With r²SCAN+U, we obtain for NiVO2 [R-3m, no. 166] a mean atomic volume of 9.7 A^3/atom.
With r²SCAN+rVV10, we obtain for C3Sb4 [P-43m] a volumetric mass density of 6.91 g/cc, a signed distance to the hull of all other phases (positive above) of 990 meV atom⁻¹, a cohesive energy of 3.91 eV/atom and a density of states at the Fermi level of 0.07 per eV per atom.
Calculations on Fe2VO5 [Cc, no. 9] with DFT-HSE06 yield a theoretical lowest direct bandgap of 2.72 eV, a volumetric mass density of 4.92 g/cc and a signed distance to the hull of all other phases (positive above) of 18 meV atom⁻¹.
With r²SCAN+rVV10, we obtain for Ca2SnS4 [Fdd2, no. 43] a net magnetic moment μ of 0.00 μB/atom.
With r²SCAN+U, we obtain for CuCoF3 [P21/m, no. 11] a mean atomic volume of 12.3 A^3/atom.
Calculations on Na4CdO3 [P21/c] with r²SCAN+rVV10 yield a bulk modulus of 63 GPa.
Calculations on NiSn2Te3 [Pc, no. 7] with r²SCAN+rVV10 yield a volumetric mass density of 6.94 g/cc, a signed distance to the hull of all other phases (positive above) of 59 meV atom⁻¹, a cohesive energy of 3.44 eV/atom and a density of states at the Fermi level of 0.35 per eV per atom.
Calculations on Zn3RuO4(110) [I4/mmm, no. 139] with DFT-r2SCAN yield a specific surface energy of 1.22 J m-2.
With DFT-r2SCAN, we obtain for MnTlAs [P4/nmm] a bulk modulus of 26 GPa.
Calculations on cubic SrVO3 [Pm-3m, no. 221] with DFT-r2SCAN yield a volumetric mass density of 5.47 g/cc, a signed distance to the hull of all other phases (positive above) of -15 meV atom⁻¹, a cohesive energy of 6.04 eV/atom and a density of states at the Fermi level of 0.27 per eV per atom.
With DFT-r2SCAN, we obtain for TiInC [P4/nmm, no. 129] a formation energy from the elements of -0.43 eV/atom.
With DFT-r2SCAN, we obtain for MgNb2N4(111) [Fd-3m, no. 227] a specific surface energy of 1.58 J m-2.